{"compound": "amorphous InGaZnO_x (In/Ga/Zn molar ratio 1/1/2)", "system": "O atom (bonded to 1 Ga and 2 Zn at 1.85 to 1.95 Å), no defects, quench #5", "method": "HSE06 on r²SCAN geometries", "remark": "such values missed their lab check; a learned potential made the glass", "C_Q (e²qQ/h) of ¹⁷O [MHz]": 4.60}
{"compound": "Si(100)-(2×1), with one OH and one H on each dimer, and every OH on the same side of the row", "system": "band of the Si-H stretch of SiH bonded to three Si (2 modes per cell) at the reacting site before the step O-H* + MoO2Cl2 → O-MoO2Cl* + HCl, 1.2 nm² cell", "method": "rev-vdW-DF2", "mean bond distance of the stretching bonds [Å]": 1.507}
{"compound": "Ru(0001), with a quarter layer of O in hcp hollows (2×2)", "system": "C atom (in C3H7ClSi; bonded to 2 H and 2 C) of reacted Si(nPr)Cl3 (split into C3H7ClSi (on O and Ru) and 2 × Cl (on Ru)), coverage 0.99 per nm²", "method": "PBEsol ΔSCF on r²SCAN+rVV10 geometries", "remark": "its lab check passed, but had no case like this; other products may be lower", "C 1s BE (vs. EF, one-point calibration to experiment) [eV]": 284.44}
{"compound": "hydroxylated monoclinic ZrO2(-111), with 4.5 bridging OH per nm²", "system": "H2 adsorbed on a full inhibitor layer of butanal (bound by butanal + H* → C4H9O*; 3.0 per nm²), 1.33 nm² cell", "method": "optB88-vdW//r²SCAN+rVV10", "remark": "r2SCAN+rVV10 missed its lab check on layers' densities and losses; the reference surface relaxed to a lower form", "ΔE_ads for the molecularly adsorbed state (negative = stable) [eV]": -0.14}
{"compound": "Al3Nb", "space_group": "#139", "system": "Cl-on-Al substitution, Al(4d) site in the D0_22 phase", "method": "LAK + defect scattering theory", "remark": "not checked against measurements; only the initial slope, as a whole at.% may add far less; may not be converged with the cell's size", "Tr(Δρ0)/(3c) (c → 0) [μΩ cm per at.%]": 172}
{"compound": "Pd lattice-matched in-plane to an Cu(111) substrate", "method": "rev-vdW-DF2", "remark": "the same calculation in r2SCAN+rVV10 missed its lab check on wetting", "film growth energy per atom for ML 1 with unstrained bulk metal as the reference (negative sign = wetting) [eV]": -0.03, "formation energy per atom of monolayer 2 relative to the unstrained bulk metal [eV]": 0.34, "formation energy per atom of monolayer 3 relative to the unstrained bulk metal [eV]": 0.22, "change in surface free energy from the first ML at 0 K, with the metal chemical potential set to the bulk metal [J m⁻²]": -0.08, "−E_ads per atom for the first monolayer, relative to free atoms (positive = bound) [eV]": 4.05, "ΔE_bury per atom (first ML beneath one substrate layer) [eV]": 0.07}
{"compound": "amorphous InGaZnO_x (In/Ga/Zn molar ratio 3/1/2)", "system": "Zn atom (bonded to 4 O; to 5 O without the defect; 2.63 Å from the defect) at an O vacancy (charge +2; the missing O was bonded to 1 In, 1 Ga and 2 Zn; nearest metals Zn at 2.6 Å, Zn at 2.9 Å, Ga at 3.1 Å, In at 3.1 Å and In at 3.4 Å)", "method": "DFT (r2SCAN)", "remark": "such values missed their lab check; a learned potential made the glass; includes a lasting rearrangement of the glass", "C_Q (e²qQ/h) of ⁶⁷Zn [MHz]": 15.1, "quadrupolar asymmetry parameter ηQ": 0.76}
{"compound": "perovskite-type SrTiO3", "system": "Cc-symmetry film with +2% equibiaxial strain in the (110) plane", "method": "r²SCAN+rVV10", "remark": "not checked against measurements", "effective coordination number of Ti": 5.6, "max. Ti displacement from ideal site [Å]": 0.14, "max. O displacement from ideal site [Å]": 0.13}
{"compound": "neutral Ge–Si bond hydrolysis in GeH(GeH3)(SiH3)–SiH3 (SiGe cluster model) in water", "system": "direct pathway with no adduct intermediate, in pure water, 3 extra water molecules treated explicitly", "method": "LC-ωPBE-D3(BJ)/SMD//B3LYP-D4", "remark": "this method missed its lab check; the change with temperature is unreliable; ωB97M-V's barriers for Ge and SiGe are far above those from measured etch rates", "common logarithm of the transition-state theory (TST) rate per bond per second in pure water at 80 °C": -19.2, "common logarithm of the transition-state theory (TST) rate per bond per second in pure water at 160 °C": -14.6}
{"compound": "the aqueous conversion of [Cu(C6H15NO3)(H2O)]⁺ (roughly tetrahedral, singlet, ligand bound by 2 alcohol OH and 1 amine N, protonated at alcohol O and coordinated alcohol O ×2) to [Cu(C6H15NO3)]⁺ (tetrahedral, singlet, ligand bound by 3 alcohol OH and 1 amine N, protonated at coordinated alcohol O ×3)", "system": "balanced by liquid water; ligand, in any protonation state: triethanolamine", "method": "ωB97M-V/SMD//B3LYP-D4 with no outer waters", "remark": "not checked against measurements", "ΔG°(25 °C) [kJ mol⁻¹]": 13.3}
{"compound": "N replacing O in amorphous Al2O3 between platinum (111) electrodes", "system": "1.1 Å from the outermost atomic plane of the electrode at interface 1, coordinated by 2 Al and 1 Pt, 9.9×10¹³ cm⁻²", "method": "DFT (PBEsol)", "remark": "one site in one model; the defect moves or rebonds away from this site; includes a wider rearrangement of the stack; not checked against measurements", "E_f at the electrode's EF (N2 and O2 molecule references) [eV]": 3.50}
{"compound": "reduced-density amorphous InGaZnO4 (ρ = 5.24 g cm⁻³)", "system": "O atom (bonded to 3 In and 1 Zn at 2.02 to 2.64 Å), no defects, quench #3", "method": "HSE06 on r²SCAN geometries", "remark": "such values missed their lab check; a learned potential made the glass", "C_Q (e²qQ/h) of ¹⁷O [MHz]": 2.85}
{"compound": "amorphous In-Ga-Zn oxide (In:Ga:Zn = 4:1:1)", "system": "O atom (bonded to 2 In and 1 Zn; 3.89 Å from the defect) at interstitial H (charge -1; as a hydroxyl; nearest metals In at 2.4 Å, Zn at 2.6 Å, In at 2.8 Å, In at 2.8 Å and In at 3.1 Å)", "method": "DFT (r2SCAN)", "remark": "such values missed their lab check; a learned potential made the glass; metals trap two of the electrons, and in HSE06 such forms are almost never as stable as charge +1; includes a lasting rearrangement of the glass", "C_Q (e²qQ/h) of ¹⁷O [MHz]": 4.42, "quadrupolar asymmetry parameter ηQ": 0.24}
{"compound": "decomposition of adsorbed CH3CCHC to adsorbed CH3C and adsorbed CHC on Ni/Si-terminated NiSi(111)", "method": "harmonic transition-state theory on optB88-vdW//rev-vdW-DF2", "remark": "the same calculation in rev-vdW-DF2 missed its lab check on barriers", "log₁₀ of the forward rate constant kf (s⁻¹) at 200 °C": -7.5, "log₁₀ of the forward rate constant kf (s⁻¹) at 300 °C": -4.0, "log₁₀ of the forward rate constant kf (s⁻¹) at 400 °C": -1.4, "log10 of the backward rate constant in site⁻¹ s⁻¹ at 300 °C and unit coverages": 2.6}
{"compound": "zinc-blende InP", "space_group": "F-43m", "system": "Si on In's site, charge +1, no free-carrier scattering, 1e20 defects/cm³", "method": "PBEsol (partly with r²SCAN force constants) + T-matrix and Boltzmann transport", "remark": "the same calculation in r2SCAN missed its lab check on dopants that give free carriers; the defect's scattering is probably a little low", "drop in κ_lat at T = 300 K [%]": 49, "thermal resistivity increment ΔW (300 K) [m K/kW]": 19}
{"compound": "B4 ZnO", "system": "Ga_Zn-Sn_Zn associate, charge +1, atom: Ga with 4 O at 1.84 to 1.87 Å, part of the defect", "method": "HSE06 ΔSCF on r²SCAN geometries", "remark": "such values missed their lab check, which had only other elements", "Ga 2p XPS chemical shift vs. Ga on the Zn site (q = +1) [eV]": -0.22}
{"compound": "splitting of surface-bound CoO into adsorbed cobalt and oxygen atoms on Co(0001)", "method": "harmonic transition-state theory on r²SCAN+rVV10//rev-vdW-DF2", "remark": "the same calculation in rev-vdW-DF2 missed its lab check on barriers; the saddle has no imaginary mode on a rigid slab", "log₁₀ of the forward rate constant kf (s⁻¹) at 200 °C": 10.4, "log₁₀ of the forward rate constant kf (s⁻¹) at 300 °C": 10.8, "log₁₀ of the forward rate constant kf (s⁻¹) at 400 °C": 11.0, "log10 of the backward rate constant in site⁻¹ s⁻¹ at 300 °C and unit coverages": 11.0}
{"compound": "gas-phase reaction AlMe2(nBu) → AlHMe2 + C4H8", "system": "C4H8: 1-butene", "method": "PBE0-D3(BJ)", "remark": "the same calculation in ωB97M-V missed its lab check; the saddle lies below the separated products", "one-step activation enthalpy at 298 K [kJ mol⁻¹]": 113.1, "activation entropy ΔS‡ at T = 298 K and p = 1 bar for a single step [J/(mol K)]": -8}
{"compound": "pair of neutral Ga and Tl atoms in vacuum", "system": "lowest state found, a positive value means Tl is the positive end of the dipole", "method": "scalar-relativistic r²SCAN", "dipole moment with the atoms 0.35 Å apart [D]": -0.96, "dipole moment with the atoms 0.4 Å apart [D]": -2.83, "dipole moment with the atoms 0.45 Å apart [D]": -4.52, "dipole moment with the atoms 0.5 Å apart [D]": -4.58, "dipole moment with the atoms 0.6 Å apart [D]": -3.31, "dipole moment with the atoms 0.7 Å apart [D]": -2.51}
{"compound": "HCl adsorbed on fluorinated rutile GeO2(110) with 5.6 terminal and 5.6 bridging F per nm²", "system": "molecularly adsorbed at 0.93 per nm²", "method": "r²SCAN+rVV10", "remark": "not checked against measurements; depends on the slab's thickness", "electronic adsorption energy ΔE_ads, exothermic negative [eV]": -0.27}
{"compound": "the reaction I2* → 2 I* on Al-terminated γ-TiAl(110)", "method": "rev-vdW-DF2", "remark": "not checked against measurements", "reaction energy at infinite separation of the adsorbed species [eV]": -1.66}
{"compound": "ZB InAs", "system": "bromine substituting for arsenic", "method": "hybrid DFT (HSE06)", "remark": "this method missed its lab check", "most positive stable charge [e]": 2, "minimum stable charge state [e]": 0.00}
{"compound": "gaseous BH2(SiH3)", "system": "name: (silyl)borane", "method": "binary-encounter-Bethe (BEB) theory on Hartree-Fock orbitals with an ωB97M-V threshold", "remark": "not checked against measurements", "σ_ion (total, electron impact, 12 eV) [Å²]": 0.154, "σ_ion (total, electron impact, 15 eV) [Å²]": 1.07, "σ_ion (total, electron impact, 20 eV) [Å²]": 2.92, "σ_ion (total, electron impact, 30 eV) [Å²]": 5.49, "σ_ion (total, electron impact, 50 eV) [Å²]": 7.10, "σ_ion (total, electron impact, 70 eV) [Å²]": 7.19}
{"compound": "O at an interstitial site in a stack of orthorhombic Hf0.5Zr0.5O2 between two W(001) contacts", "system": "N = 7.5×10¹³ cm⁻², 1.9 Å from the electrode's outermost plane at interface 1", "method": "LAK", "remark": "one site in one model; far spins add noise; not checked against measurements", "ΔEf at the gate-electrode Fermi level, O2 molecules as reference [eV]": -4.76}
{"compound": "hydrogenated amorphous silicon, with 10% H (modelled as H12Si108)", "system": "reaction Si-H + HF → Si-F + H2 of one molecule with one Si-H bond, at one 1.49 Å bond picked for a low transition state, with the attacked Si bonded to H at 1.49, H at 1.49, Si at 2.30 and Si at 2.30 Å, and the leaving H to Si at 1.49 Å, the 1st of 2 such", "method": "transition-state theory on r²SCAN+rVV10", "remark": "not checked against measurements; a learned potential made the glass; other bonds change too; the highest of 2 saddles; no tunnelling or back reaction", "base-10 logarithm of the ZPE-inclusive rate prefactor in s⁻¹ at 25 °C": 12.5, "intrinsic rate constant at 400 °C with the molecule in place at the bond (log10 of the value in s⁻¹)": 1.8, "base-10 logarithm of the ZPE-inclusive rate prefactor in s⁻¹ at 400 °C": 11.7, "intrinsic rate constant at 900 °C with the molecule in place at the bond (log10 of the value in s⁻¹)": 5.7, "base-10 logarithm of the ZPE-inclusive rate prefactor in s⁻¹ at 900 °C": 11.4}
{"compound": "non-crystalline In-Zn oxide of metal composition In:Zn = 1:3", "system": "O atom (bonded to 4 Zn; 3.67 Å from the defect) at interstitial H (charge -1; as a hydroxyl; nearest metals In at 2.4 Å, Zn at 2.5 Å, Zn at 2.6 Å, Zn at 2.8 Å and Zn at 2.9 Å)", "method": "LAK on r²SCAN geometries", "remark": "such values missed their lab check; a learned potential made the glass; it may ionize in a larger cell; metals trap two of the electrons, and in HSE06 such forms are almost never as stable as charge +1; includes a lasting rearrangement of the glass", "C_Q (e²qQ/h) of ¹⁷O [MHz]": -1.62}
{"compound": "clean (110) surface of tungsten", "system": "reaction MoOCl4 → MoOCl3* + Cl* at a full inhibitor layer of 3-hexyne (bound by hexyne → C6H9* + ½ H2; 3.4 per nm²), less one molecule per cell,, 1.48 nm² supercell, gas pressure 10 Pa", "method": "transition-state theory on rev-vdW-DF2//r²SCAN+rVV10", "remark": "not checked against measurements; from a constrained structure, not a true saddle; its electronic state is in doubt; with estimated vibrations", "log10(r_net / s⁻¹) per site at 250 °C, competing reactions neglected": 4.2, "log10(r_net / s⁻¹) per site at 400 °C, competing reactions neglected": 4.1, "log10(r_net / s⁻¹) per site at 550 °C, competing reactions neglected": 4.1}
{"compound": "hydrogen-passivated germanium (111) surface", "system": "reaction SiHSiH3(g) + H* → SiH2(SiH3)* (insertion in a surface bond) at a surface Ge atom, lateral cell area of 1.25 nm²", "method": "HSE06-D3(BJ)//r²SCAN+rVV10", "remark": "not checked against measurements; a structure isn't fully relaxed", "energy of the product relative to the separated reactants [eV]": -3.29}
{"compound": "HfO2 (amorphous, 6.7 surface OH per nm²)", "system": "Cl atom (bonded to 3 F, and to O of the surface) of intact adsorbed ClF3, adsorption density 0.84 nm⁻²", "method": "PBEsol ΔSCF on r²SCAN+rVV10 geometries", "remark": "its lab check passed, but had no case like this; one small patch, and a learned potential made the glass; at best metastable, as a reacted form is lower; less sure, as electrons probably drifted into a level that the hole pulls down", "Cl 2p3/2 XPS binding energy referred to the vacuum level of the surface before adsorption and calibrated to a single measured peak [eV]": 207.84}
{"compound": "C1 Ti1", "space_group": "Fm-3m, cubic", "system": "Mn diffusing by the vacancy mechanism, C-site substitutional–vacancy pair, vacancy also on the C site", "method": "optB86b-vdW on r²SCAN geometries", "remark": "not checked against measurements; a lower path may be missing; activation energies built on it missed their lab check", "migration barrier in all three dimensions [eV]": 1.44, "highest saddle-point energy for solute jumps, relative to the most stable solute–vacancy pair [eV]": 0.66}
{"compound": "Ca single atom on defective free-standing 1H-WS2 monolayer with a four-atom vacancy (1 W + 3 neighbouring S) cut from the upper side", "method": "RPBE on r²SCAN+rVV10 geometries", "remark": "the same calculation in r2SCAN+rVV10 missed its lab check", "E_sheet + E_free atom − E_sheet+atom at the most stable site [eV]": 3.25, "energy at the top of the pass-through barrier, relative to the atom far from the sheet [eV]": -2.07, "energy at the global minimum site vs. adatom on the pristine sheet [eV]": -3.00, "transition-state energy of through-layer migration, adatom on the pristine layer as reference [eV]": -1.82}
{"compound": "bare NiAl(110)", "system": "surface Ni atom (bonded to 6 Al and 4 Ni, and to C of the adsorbate; 0.1 Å below the adsorbate-free surface's top heavy atom) beside intact adsorbed HCOOH, coverage 1.08 per nm²", "method": "r²SCAN on r²SCAN+rVV10 geometries", "Ni Bader charge (ground state) [e]": -1.33, "QTAIM charge of Ni in the presence of the core hole, including the hole's charge [e]": -0.69}